Computed values

Formula	Symmetry	Case	Method	Remark	Formation energy [eV/atom]	expt.
CoReTi4	Cmmm	-	PBEsol	-	-0.28	-
Au3AsSe3	R3c	-	r2SCAN	-	-0.09	-
ordered Hf1.5Zr1.5Ru2Ir	P4/mmm	-	LDA	doubtful: it includes the strain energy of another functional's geometry	-0.76	-
Ga4CuNi5	P4/mmm	-	GAM	doubtful: it includes the strain energy of another functional's geometry	-0.54	-
RuCuAl3	I4mm	-	PET-OMat-S (machine-learned potential)	-	-0.43	-
SnZnAg2S4	P-42c	-	WC	doubtful: it includes the strain energy of another functional's geometry	-0.38	-
ordered TiS0.5Se1.5	Pmm2	-	HSE06	doubtful: it includes the strain energy of another functional's geometry	-1.18	-
ordered HgCuS1.5Te0.5	Cm	-	PBEsol	-	-0.13	-
Ag3NiCo3Ru	P1	P1 atomic arrangement with 53% mixed pairs	MACE-MPA-0 (machine-learned potential)	-	0.34	-
ZnIr3Nb2	P4/mmm	-	MACE-MPA-0 (machine-learned potential)	-	-0.44	-
ordered Cd0.5Hg0.5Se0.25Te0.75	P3m1	-	MACE-MPA-0 (machine-learned potential)	-	-0.34	-
Al7P4As3	R3m	-	PBEsol	-	-0.51	-
ordered W0.5Mo0.5Pt	Cmmm	-	BEEF-vdW	-	-0.18	-
ordered ZnS0.25Se0.5Te0.25	R3m	-	HSE06	doubtful: it includes the strain energy of another functional's geometry	-0.78	-
SnBa3Br2	Immm	-	r2SCAN	-	-1.70	-
Bi2Cd2MgCaBa2As2	Cm	-	r2SCAN	-	-0.88	-
CrZr2HfC4	P1	chemically ordered, P1	r2SCAN	-	-0.67	-
Ti2W7	P-3m1	-	SCAN	doubtful: it includes the strain energy of another functional's geometry	-0.08	-
V3Ta2N5	P-6m2	-	PBEsol	-	-1.33	-
PbMgZn2Te4	P3m1	-	HSE06	-	-0.59	-
Na2US3	C2/m	-	r2SCAN	-	-1.74	-
Cd3PbSeTe3	Pmm2	-	PBEsol+D3(BJ)	doubtful: it includes the strain energy of another functional's geometry	-0.20	-
Ta2HfSi2	P4/mbm	-	r2SCAN-L	-	-0.61	-
Sr6Ga2O	Fm-3m	-	HSE06	-	-0.68	-
GaAlZnCu4Mn	P4/mmm	-	MACE-MPA-0 (machine-learned potential)	-	-0.10	-
SnGeS3	P-31m	-	vdW-DF3-opt1	doubtful: it includes the strain energy of another functional's geometry	-0.41	-
La8W2Te4SeS	C2/m	-	r2SCAN+SOC	doubtful: it includes the strain energy of another functional's geometry	-1.13	-
Sc3Sb2Bi	P63/mmc	-	r2SCAN	-	-1.04	-
PbS	I4/mmm	-	HSE06	doubtful: it includes the strain energy of another functional's geometry	-0.54	PbS (Fm-3m): formation enthalpy -100.4 kJ/mol (298 K)
ZrCo3Ge4	Pm	-	optPBE-vdW	doubtful: it includes the strain energy of another functional's geometry	-0.21	-
Ag3CoC6N6	P-31m	-	HSE06	doubtful: it includes the strain energy of another functional's geometry	0.34	-
Co2Ga2Sn	P-3m1	-	r2SCAN	-	-0.04	-